DFT results

When NaYGe₂Br₈ (space group P-1, triclinic) is calculated with HSE06, the theoretical band gap is 3.55 eV.
We ran r2SCAN+rVV10 on ordered K₀.₅Li₀.₅NH₂ (space group Pnma, orthorhombic) and found that its bulk modulus K is 27 GPa.